First-principles data

## Ca2CuAuN [P4/mmm]
r2SCAN meta-GGA results
average volume per atom: 18.3 Å³/atom

## ZrCoAs [F-43m], (001)-plane biaxial strain: +1.2%
WC results
calculated band gap E<sub>g</sub>: 1.17 eV

## Mg4NbO5 [I4/m]
MACE-MPA-0 (machine-learned potential) results
formation energy: -2.40 eV atom⁻¹

## BaPdPO6 [P312]
r2SCAN meta-GGA results
density of electronic states g(E) within roughly 0.2 eV on either side of the Fermi level: 0.548 states/eV per atom

## CuTaO<sub>3</sub> [R-3]
MACE-MPA-0 (machine-learned potential) results
remark: doubtful: the cell is unstable against strain in DFT
elastic constant C<sub>44</sub>: 2.11 GPa
ν<sub>H</sub>: 0.420

## Mg<sub>2</sub>NiCu [Fm-3m]
DFT (PBEsol) results
elastic constant C<sub>44</sub>: 71.15 GPa
ν<sub>H</sub>: 0.308
aggregate compressional wave velocity V<sub>P</sub>: 5.282 km s⁻¹
aggregate shear-wave velocity V<sub>S</sub>: 2.780 km s⁻¹
Debye temperature Θ<sub>D</sub> from the average sound velocity: 380.8 K

## Hf<sub>4</sub>GaC<sub>2</sub>Se [P-6m2]
PET-OMAD-S (machine-learned potential) results
elastic constant C<sub>44</sub>: 116.8 GPa
ν<sub>H</sub>: 0.218
aggregate compressional wave velocity V<sub>P</sub>: 4.888 km s⁻¹
aggregate shear-wave velocity V<sub>S</sub>: 2.937 km s⁻¹
Debye temperature Θ<sub>D</sub> from the average sound velocity: 386.2 K

## ScCo3B2 [P6/mmm]
vdW-DF-cx results
density of electronic states g(E) within roughly 0.4 eV on either side of the Fermi level: 0.619 states/eV per atom

## SiC [Cmmm]
rev-vdW-DF2 results
min. optical phonon freq. at Γ (imag. as negative): 244.3 1/cm

## CaLu<sub>2</sub>S<sub>3</sub> [P-3m1]
PET-OMat-S (machine-learned potential) results
average volume per atom: 20.6 Å³/atom

## ZrCuIn [P6<sub>3</sub>mc]
DFT (PBEsol) results
min. optical phonon freq. at Γ (imag. as negative): 106.0 1/cm

## La<sub>5</sub>YO<sub>9</sub> [P31m]
r2SCAN meta-GGA results
harmonic mean of the directional hole effective masses: 2.482 m0

## CaRuAl<sub>2</sub> [P4/mmm]
HSE06 hybrid DFT results
formation energy: -0.53 eV atom⁻¹

## LiScCuAl [F-43m]
HSE06 hybrid DFT results
min. optical phonon freq. at Γ (imag. as negative): 193.5 1/cm

## Hf2NbVN2 [Pm]
SevenNet-l3i5 (machine-learned potential) results
average volume per atom: 13.8 Å³/atom

## Pb2SnSiAs4 [I-4], on the lattice of Cd2SnSiAs4
HISS results
density of electronic states g(E) within roughly 0.2 eV on either side of the Fermi level: 0.189 states/eV per atom